Simulation summary

Cu3In (Pm-3m, cubic) by mBEEF -> DOS within ~0.2 eV of EF 0.277 states/eV per atom, mean Fermi speed 11.83 10⁵ m/s
HfAuNiCu (Pmmm, orthorhombic) by DFT (r2SCAN) -> atomic volume 15.1 Å³ per atom
Pb3CdSe2Te2 (R-3m, rhombohedral) by DFT-PBEsol -> enthalpy of formation -0.42 eV atom⁻¹
IrPdSi2 (Pmn2_1, orthorhombic) by PET-OMat-S (machine-learned potential) -> atomic volume 14.8 Å³ per atom
3R-MoSe2 by DFT (LDA) -> atomic volume 19.3 Å³ per atom
CdZn4S3Te2 (R3m, rhombohedral), -1.5% biaxial strain in the (11-20) plane by DFT (r2SCAN) -> strain energy 3.633 meV/atom, ⟨σ∥⟩ (tension positive) -1.599 GPa
PbBi2ZrO6 (R3, rhombohedral) by hybrid DFT (HSE06) -> unit-cell parameter a 6.065 Å, c-axis length 15.31 Å, D_calc 8.296 g/cm3, nearest-neighbor distance averaged over all atoms 2.155 Å
Na2HgSnSSe3 (Cm, monoclinic) by v2-sregTM (remark: doubtful) -> directionally averaged hole effective mass (harmonic mean) 1.291 m0
MgZnHfO4 (Imma) by DFT-PBEsol -> electron band mass 0.36 m0
Hf2VPt (Fm-3m, cubic) by hybrid DFT (HSE06) -> net magnetic moment μ 0.35 μ_B/atom
Zn2SnGeAs4 (I-4) by r²SCANh+SOC -> computed Eg (direct) 0.826 eV
AlInGa2As3Sb (Amm2) by TASK -> computed band gap 0.50 eV
CdI2-type SiS2 (P-3m1), +3.6% shear strain between [11-20] and [0001] by optB88-vdW -> strain energy 0.815 meV/atom, shear stress τ 0.384 GPa
Zn3CoN (P4/mmm, tetragonal), -2% uniaxial strain along [001] by DFT-PBEsol -> lowest optical phonon frequency at Γ (imaginary shown as negative) -177.9 cm⁻¹
Al8NP7 (P-4m2, tetragonal) by DFT (r2SCAN) -> electron band mass 0.30 m0
NbIr (P4/mmm, tetragonal) by r²SCAN+SOC -> DOS within ~0.2 eV of EF 0.784 states/eV per atom, mean Fermi speed 6.144 10⁵ m/s